Calculated properties

formula & space group & case & theory & result \\
\hline
monoclinic ZrPdGe & P2$_{1}$/m, #11 & - & r²SCAN & lattice constant a 6.722 Å; lattice constant b 3.975 Å; lattice constant c 11.54 Å; density 8.731 g/cm³; mean distance to the nearest neighbour 2.623 Å; β of the conventional cell 90.16 ° \\
orthorhombic BaCaZnP$_{2}$ (100) surface & Cmc2$_{1}$, #36 & 6.3 Å film & HSE & surface energy 0.9 J/m² \\
monoclinic La$_{4}$Zn$_{4}$AlIn$_{3}$ & Pm, #6 & - & r²SCAN & energy of formation -0.5 eV per atom \\
orthorhombic GeSe & - & $\mathrm{Cu_{Ge}}$ center, 1 in 16 & rVV10 & substitution energy 0.9 eV \\